tetragonal Cs2RbMnH6 (I4/mmm) | HSE06 | calculated minimum direct band gap: 0.80 eV
triclinic Cu4P3Se4 (P-1) | GW (G₀W₀@r2SCAN) | calculated minimum direct band gap: 1.86 eV | calculated E_g^SOC: 1.62 eV | calculated lowest direct energy gap with spin–orbit effects: 1.86 eV
V5Se2S6 (C2/m) | HSE06 | calculated minimum direct band gap: 0.93 eV
BaNi2(PO4)2 (R-3) | GW (G₀W₀@r2SCAN) | calculated minimum direct band gap: 5.65 eV | calculated E_g^SOC: 5.62 eV